1. Hg2Zn3Se2Te3(11-20) surface (space group R3m, no. 160), 6.5 Å thick layer: BEEF-vdW calculated band gap 1.12 eV
2. SrCuGe (space group P63/mmc, no. 194), neutral interstitial strontium, 24 atoms per supercell: PBEsol density of states within about 0.4 eV of the Fermi level 0.475 states/eV per atom
3. AuZn5 (space group P21/m), (010) surface, 16.0 Å film: r²SCAN+D3(BJ) surface energy 1.36 J/m²
4. SnSi3Ge4 (space group Pm, no. 6), neutral silicon-site vacancy (site 1 of 6), 32 atoms per supercell: r²SCAN mean outward shift of the defect site's first shell of neighbours -0.161 Å, largest shift of a host atom 0.463 Å
5. Ag3Cu (space group R-3m, no. 166): PBEsol lowest optical phonon at the zone centre (negative if imaginary) 30.99 cm⁻¹
6. GeSb2Te4 (space group R3m, no. 160), substitutional vanadium impurity at the antimony site (site 2 of 2), substitution level 1/8: TASK (remark: doubtful: the moment doesn't fit the electron count, so bands are partly filled on this k-mesh) net spin moment of the cell 2.223 μB, largest spin moment on one atom 2.532 μB
7. BaPt2Al2 (space group I4/mmm), (100) surface, 8.5 Å film: WC calculated band gap 0.00 eV
8. chalcopyrite AgAlS2, substitutional sodium impurity at the silver site, substitution level 1/10: HSE06 calculated widest gap near the Fermi level 3.213 eV, calculated gap between filled and empty levels 3.213 eV; vs experiment: undoped AgAlS2 (chalcopyrite, I-42d): band gap = 3.13 eV
9. CsHg2TlTe2Se2 (space group C2, no. 5): PBEsol+D3(BJ) volume 33.3 Å³ per atom
10. MnGa2O4(110) surface (space group C2/m, no. 12), 5.7 Å thick layer: HSE06 (remark: not the ground state) ionization energy 5.83 eV
11. La2AgAl7 (space group P4mm, no. 99): PBEsol density of states within about 0.4 eV of the Fermi level 0.397 states/eV per atom
12. NbPd2(100) surface (space group I4/mmm, no. 139), 6.7 Å thick layer: HSE06 density of states within about 0.2 eV of the Fermi level 0.678 states/eV per atom
13. La3Cu4Al4 (space group I-42m, no. 121): HSE06 density of states within about 0.4 eV of the Fermi level 0.444 states/eV per atom
14. Ba2CaF6(010) surface (space group Immm, no. 71), 8.9 Å thick layer: HSE06 calculated smallest direct gap 4.931 eV
15. TiMo4 (space group R-3m), (10-11) surface, 11.0 Å film: rev-vdW-DF2 work function 3.86 eV
16. SrRhAuGa2 (space group Cmme, no. 67), substitutional cobalt impurity at the rhodium site, substitution level 1/6: N12 (remark: doubtful: it includes the strain energy of another functional's geometry) substitution energy 1.13 eV
17. In4HgSe3 (space group Pmn21, no. 31): PBEsol volume 32.3 Å³ per atom
18. ZnGa4Al5(110) surface (space group P2/m, no. 10), 4.1 Å thick layer: PBEsol mean distance to the nearest neighbour 2.591 Å, distance between the film's outermost nuclei 3.760 Å, shortest distance between two atoms 2.517 Å
19. TiPdAl(10-10) surface (space group P63/mmc, no. 194), 15.4 Å thick layer: r²SCAN work function 4.88 eV
20. Ni3AuZn2(110) surface (space group P4/mmm, no. 123), 7.9 Å thick layer: r²SCAN work function 4.85 eV
21. Pd, substitutional vanadium, substitution level 1/27: r²SCAN+SOC density of states within about 0.4 eV of the Fermi level 1.449 states/eV per atom
22. MgNiPd3Ag4 (space group Imm2, no. 44): r²SCAN (remark: doubtful: the cells may be in different spin or electronic states, so their differences needn't come from the stated change) energy of mixing from MgPd4Ag4 and MgNi4Ag4 in the I4/mmm structure 17.2 meV/atom
23. Ba2Bi2O7 (space group Imma, no. 74), substitutional antimony impurity at the bismuth site (site 1 of 2), substitution level 1/8: DD-RSH-CAM calculated widest gap near the Fermi level 2.287 eV, calculated gap between filled and empty levels 2.287 eV
24. Al2NP(110) surface (space group Pmc21, no. 26), 6.0 Å thick layer: HSE06 ionization energy 6.07 eV